First-principles data

Formula  Case  Method  Remark  Result
amorphous SiO2 with 4.1 OH per nm²  etch step (*O)2Si(OH)2 + H2O(g) → (*O)Si(OH)3 + *OH (H2O breaking the Si-O back bond), at a site where one Si atom starts bonded to O at 1.60, O at 1.63, O at 1.64, O at 1.64 Å, 1.45 nm² cell  r2SCAN+rVV10  this method missed its lab check on barriers; a higher saddle may lie on the way; one patch of a glass that a learned potential made; one site of one small amorphous model; the surface is metastable, as it has a lower form  intrinsic activation energy (relative to the adsorbed reactant) 1.28 eV; transition-state energy relative to the separated reactants 0.65 eV
otherwise H-covered Si(001)-2×1  reaction Si2H6(g) → Si2H5* + H* (dissociative adsorption) at neighbouring atoms of two dimers in one row (bare Si and bare Si), 2.36 nm² cell  r2SCAN+rVV10  this method missed its lab check on barriers; no saddle was found  reaction barrier referenced to the starting point of the path 0.00 eV